Simulation summary

DFT (PBE) predicts that Na₃VF₆ (P2₁/c) has a formation energy from the elements of -2.8 eV/atom.

r2SCAN+U gives ZrVF₆ (R3̄) a formation energy from the elements of -3.7 eV/atom.

r2SCAN meta-GGA gives Sr(N₃)₂ (C2/c) a formation energy from the elements of -0.2 eV/atom. Experiment gives Sr(N3)2 (Fddd) a formation enthalpy of 1.7 kcal/mol.

r2SCAN+U predicts that KFeMo₂O₈ (P3̄m1) has a formation energy from the elements of -2.0 eV/atom.

r2SCAN meta-GGA gives AgAu (R3̄m) a formation energy from the elements of -0.1 eV/atom. Measurements on Ag0.5Au0.5 (alloy, Fm-3m) find a formation enthalpy of -0.95 kcal/mol, or -0.0412 eV/atom (solid solution).

DFT (PBEsol) gives Li₄SnS₄ (P4₂/nmc) a formation energy from the elements of -1.0 eV/atom.

r2SCAN meta-GGA gives Zr₂Pt₃Al (R3̄m) a formation energy from the elements of -1.1 eV/atom.

r2SCAN meta-GGA predicts that Zn₂PdO₄ (Imma) has a formation energy from the elements of -1.2 eV/atom.

r2SCAN+rVV10 gives Cu₂WO₄ (C2/c) a formation energy from the elements of -1.5 eV/atom.

DFT (PBE) gives Ca₄Be₅B₂N₈ (Cmm2) (no spin) a formation energy from the elements of -1.1 eV/atom.

r2SCAN+U gives BeV₂O₄ (P2₁/c) a formation energy from the elements of -2.7 eV/atom.

r2SCAN meta-GGA predicts that rhombohedral K₂Sn₂O₃ (R3̄m) has a formation energy from the elements of -1.6 eV/atom.